First-principles data

Rb15Ga(BF4)Br15 in R3m was studied in r2SCAN+rVV10, where its computed band gap equals 4.2 eV.